We ran r2SCAN meta-GGA on CaN$_{2}$O$_{2}$Y$_{3}$ (C2/m, #12) and found that its G is 108 GPa and its modulus of elasticity is 263 GPa.
When GaSe (Pnnm) is calculated with r2SCAN+rVV10, the G is 18 GPa and the modulus of elasticity is 44 GPa.
When CoHf2NbS6 (R-3) is calculated with r2SCAN meta-GGA, the G is 46 GPa and the modulus of elasticity is 112 GPa.
When BiHfLa$_{2}$O$_{4}$ (P4/mmm, #123) is calculated with r2SCAN meta-GGA, the G is 48 GPa and the modulus of elasticity is 125 GPa.
When Al$_{5}$Au$_{3}$Y$_{2}$ (Ibam, #72) is calculated with r2SCAN meta-GGA, the G is 46 GPa and the modulus of elasticity is 120 GPa.
When B$_{2}$Fe$_{2}$Y (I4/mmm, #139) is calculated with r2SCAN meta-GGA, the G is 87 GPa and the modulus of elasticity is 217 GPa.
When Ge$_{2}$Te$_{3}$Tl (P$\bar{3}$1m, #162) is calculated with r2SCAN+rVV10, the G is 14 GPa and the modulus of elasticity is 36 GPa.
When Bi$_{2}$Cs$_{3}$Y (Ibam, #72) is calculated with r2SCAN meta-GGA, the G is 5 GPa and the modulus of elasticity is 14 GPa.
We ran r2SCAN meta-GGA on Ag2ZnSiO4 (Pc) and found that its G is 18 GPa and its modulus of elasticity is 51 GPa.
We ran r2SCAN+U on Bi$_{5}$O$_{15}$V$_{3}$ (P1, #1) and found that its G is 35 GPa and its modulus of elasticity is 88 GPa.
When MgP$_{2}$SrZn (P3m1, #156) is calculated with r2SCAN+rVV10, the G is 47 GPa and the modulus of elasticity is 113 GPa.
We ran r2SCAN+rVV10 on Sb$_{3}$TeZn$_{4}$ (I$\bar{4}$2m, #121) and found that its G is 4 GPa and its modulus of elasticity is 11 GPa.